{"compound": "Au3Ag", "space_group": "I4/mmm", "method": "DFT-HSE06", "bulk elastic modulus [GPa]": 130}
{"compound": "NaNbO3", "space_group": "Pm-3m", "system": "at 8 GPa", "method": "HSE06+BSE", "binding energy of the first direct exciton [eV]": 0.306, "lowest bright exciton energy [eV]": 3.601, "index of refraction n at a wavelength of 589 nm accounting for electron-hole attraction": 2.454}
{"compound": "V2ReS6", "space_group": "Cm", "system": "-0.75% uniaxial strain along [010]", "method": "r2SCAN+rVV10", "density of electronic states g(E) within roughly 0.2 eV on either side of the Fermi level [states/eV per atom]": 0.409, "energy relative to the unstrained structure [meV per atom]": 0.637, "tension-positive uniaxial stress [GPa]": -1.558}
{"compound": "Ga3Co2Mn", "space_group": "P4/mmm", "method": "WC", "net magnetization [Bohr magnetons per atom]": 0.39}